Ag2TeSeS2(11-1) (space group Cc, monoclinic) (Ag0.5Se (out of AgSe) termination above Ag, from the bulk band edges) was studied in HSE06, where its CBM depth below vacuum equals 3.97 eV. Within HSE06, BaZr2F10(11-2) (space group C2/c, monoclinic) (F (out of 3 F) termination above 2 F, 2 F (out of 3 F) and F, from the bulk band edges) is found to have a CBM depth below vacuum of 3.16 eV. Within r²SCAN, LaTmO3(100) (space group Pnma, orthorhombic) (2 O termination above LaO, from the bulk band edges) (remark: 4f levels left out) is found to have a CBM depth below vacuum of 0.87 eV. BaMnIrO6(0001) (space group P312, trigonal) (a half-occupied layer of Ba termination above 3 O, from the bulk band edges) was studied in HSE06, where its CBM depth below vacuum equals 2.25 eV. LaSi2P6(130) (space group Cmc21, orthorhombic) (3 P termination above LaSiP2, LaSiP, P, 3 P, P, LaP, P, LaSiP, Si2P2, SiP, P, SiP, P, SiP3, SiP3, P, SiP, P, SiP, Si2P2, LaSiP, P, LaP, P, 3 P, P, LaSiP, LaSiP2, 3 P and P, from the bulk band edges) was studied in HSE06, where its CBM depth below vacuum equals 3.56 eV. The (11-2) surface of C3H5LiO4 (space group P21/c) (ending in H (out of Li2H5CO) over Li2H4CO (out of Li2H5CO) and HO3, from the bulk band edges) was studied in HSE06, where its CBM depth below vacuum equals 0.74 eV. Within HSE06, a (121)-oriented surface of vysotskite (palladium(II) sulfide) (space group P42/m, tetragonal) (S termination above S and Pd, from the bulk band edges) is found to have a CBM depth below vacuum of 5.51 eV. Within r2SCAN+U, Cr(SO4)F(10-1) (space group C2/c, monoclinic) (O termination above CrSO2F, from the bulk band edges) is found to have a CBM depth below vacuum of 5.09 eV. Within HSE06, Ba3ZrSn2O9(01-11) (space group P-3m1, trigonal) (ZrSn2O6 termination above Ba3O3, from the bulk band edges) is found to have a CBM depth below vacuum of 2.16 eV. Within HSE06, the (10-11) surface of In2(CN2)3 (space group R-3c) (ending in CN2 over InN, from the bulk band edges) is found to have a CBM depth below vacuum of 4.34 eV. InAlP2(001) (space group P-4m2, tetragonal) (a half-occupied layer of In termination above P, from the bulk band edges) was studied in HSE06, where its CBM depth below vacuum equals 2.89 eV. Within HSE06, Li2CdSiO4(120) (space group Pmn21, orthorhombic) (Li termination above CdO, O and LiO2, from the bulk band edges) is found to have a CBM depth below vacuum of 2.19 eV. Within r2SCAN+U, the (010) surface of Cr2SiO4 (space group Fddd) (ending in CrO2 over Si, from the bulk band edges) is found to have a CBM depth below vacuum of 3.33 eV. perovskite strontium stannate(001) (space group Pnma, orthorhombic) (2 O termination above O, from the bulk band edges) was studied in HSE06, where its CBM depth below vacuum equals 3.86 eV. Zn2SnGeP4(001) (space group I-4, tetragonal) (a half-occupied layer of P termination above ZnGe, from the bulk band edges) was studied in r²SCAN, where its CBM depth below vacuum equals 4.19 eV. Within r2SCAN+rVV10, a (001)-oriented surface of scandium oxychloride (ScOCl) (space group Pmmn, orthorhombic) (Cl termination above Sc, from the bulk band edges) is found to have a CBM depth below vacuum of 3.88 eV. Within r2SCAN+rVV10, BaGeS3(10-1) (space group P21/c, monoclinic) (BaS termination above S, from the bulk band edges) is found to have a CBM depth below vacuum of 2.44 eV. A (100)-oriented surface of potassium oxopentachlororhenate(V) (K2ReOCl5) (space group Pnma, orthorhombic) (a half-occupied layer of O2Cl2 termination above Re, 2 Cl, 2 K, Cl, 2 Cl, Cl, 2 K, 2 Cl, Re and O2Cl2, from the bulk band edges) was studied in HSE06, where its CBM depth below vacuum equals 4.17 eV. Within HSE06, Ca4Ta2O9(10-2) (space group P21/c, monoclinic) (Ca2O termination above O, from the bulk band edges) is found to have a CBM depth below vacuum of 0.32 eV. Within r²SCAN, the (110) surface of MgZnS2 (space group Pna21) (ending in MgS over ZnS, from the bulk band edges) is found to have a CBM depth below vacuum of 2.96 eV. Sr2TaMoO6(001) (space group I4/m, tetragonal) (TaMoO4 termination above Sr2O2, from the bulk band edges) was studied in HSE06, where its CBM depth below vacuum equals 1.73 eV. The (0001) surface of Ba2MnB6O12 (space group R-3) (ending in Ba over B3O6, from the bulk band edges) was studied in r2SCAN+U, where its CBM depth below vacuum equals -0.19 eV. ScCrF6(110) (space group Fm-3m, cubic) (a half-occupied layer of F termination above ScCrF2, from the bulk band edges) was studied in r2SCAN+U, where its CBM depth below vacuum equals 5.56 eV. A (001)-oriented surface of claudetite II (diarsenic trioxide) (space group P21/c, monoclinic) (AsO termination above AsO and O, from the bulk band edges) was studied in r2SCAN+rVV10, where its CBM depth below vacuum equals 2.45 eV.